Formula, Space group, Functional, In 5s orbital occupancy per atom, Occupied In 5s band center relative to the Fermi level [eV], In 5p orbital occupancy per atom, Ga 4s orbital occupancy per atom, Occupied Ga 4s band center relative to the Fermi level [eV], Ga 4p orbital occupancy per atom
BiGaIn4, Immm, r2SCAN meta-GGA, 1.4, -4.44, 1.6, 1.2, -5.88, 2.0